- VMoN2 (vanadium molybdenum nitride) (Pnnm, orthorhombic), on the lattice of NbMoN2: AM05 DOS near E_F (about ±0.2 eV) 0.559 states/eV per atom
- NiGe (nickel germanide) (Pmmn, orthorhombic): DFT-LDA DOS near E_F (about ±0.2 eV) 0.320 states/eV per atom, average Fermi velocity 5.020 10⁵ m/s
- PdCu2Al (F-43m): BEEF-vdW DOS near E_F (about ±0.2 eV) 0.330 states/eV per atom, average Fermi velocity 10.50 10⁵ m/s, direction-averaged Drude plasma frequency 8.490 eV, orientation-averaged ρλ product 7.287 10⁻¹⁶ Ω m²
- intermetallic SrMg4Sc (F-43m, cubic), +2.4% uniaxial strain along [110], other dimensions held: BEEF-vdW DOS near E_F (about ±0.2 eV) 0.887 states/eV per atom, energy difference ΔE with respect to the unstrained lattice 3.009 meV atom⁻¹, uniaxial stress (+ tensile, − compressive) 1.422 GPa
- Sc2ZnAl3 (R-3m), +1.5% biaxial strain in the (0001) plane, other dimensions held: DFT (r2SCAN) DOS near E_F (about ±0.2 eV) 0.671 states/eV per atom, energy difference ΔE with respect to the unstrained lattice 5.778 meV atom⁻¹, average in-plane normal stress (+ tensile, − compressive) 3.345 GPa
- intermetallic LaYPtPd (Amm2, orthorhombic): DFT (r2SCAN) DOS near E_F (about ±0.2 eV) 0.666 states/eV per atom, average Fermi velocity 4.757 10⁵ m/s, direction-averaged Drude plasma frequency 4.441 eV, orientation-averaged ρλ product 13.80 10⁻¹⁶ Ω m²
- intermetallic La2Ag3Al (Cm, monoclinic): hybrid DFT (HSE06) DOS near E_F (about ±0.2 eV) 0.623 states/eV per atom
- ordered TaGe0.5Si1.5 (C2, monoclinic): hybrid DFT (HSE06) DOS near E_F (about ±0.2 eV) 0.199 states/eV per atom
- HfSnSe2Te2 (P-3m1, trigonal): rVV10 DOS near E_F (about ±0.2 eV) 0.188 states/eV per atom, shear modulus (VRH average) 16.48 GPa, VRH Young's modulus 42.16 GPa, elastic tensor component C11 79.10 GPa, elastic tensor component C12 23.52 GPa, elastic tensor component C13 16.55 GPa
- Cu2SnS3 (copper tin sulfide) (Imm2, orthorhombic), at 12 GPa: BEEF-vdW DOS near E_F (about ±0.2 eV) 0.032 states/eV per atom
- ordered Zr0.5Ti1.5OS (P3m1, trigonal), on the lattice of ZrTi3C2S2: r2SCAN-L DOS near E_F (about ±0.2 eV) 0.729 states/eV per atom
- NbRuSi (niobium ruthenium silicide) (I4mm, tetragonal): DFT (r2SCAN) DOS near E_F (about ±0.2 eV) 0.571 states/eV per atom, average Fermi velocity 4.112 10⁵ m/s, direction-averaged Drude plasma frequency 4.446 eV, in-plane Drude plasma frequency 4.648 eV, c-axis Drude plasma frequency 4.012 eV, orientation-averaged ρλ product 11.34 10⁻¹⁶ Ω m²
- intermetallic MgMoRu2 (P4/mmm, tetragonal): optB88-vdW DOS near E_F (about ±0.2 eV) 0.545 states/eV per atom, average Fermi velocity 3.719 10⁵ m/s
- intermetallic SrNiPtZn2 (Cmcm, orthorhombic): DFT (PBEsol) (remark: doubtful) DOS near E_F (about ±0.2 eV) 0.355 states/eV per atom
- YNiHgGe2 (I-4m2), +0.75% biaxial strain in the (001) plane: HISS DOS near E_F (about ±0.2 eV) 0.177 states/eV per atom, energy difference ΔE with respect to the unstrained lattice 1.178 meV atom⁻¹, average in-plane normal stress (+ tensile, − compressive) 1.255 GPa
- Y2ZnGa (Amm2): r2SCAN+SOC DOS near E_F (about ±0.2 eV) 0.857 states/eV per atom, average Fermi velocity 2.979 10⁵ m/s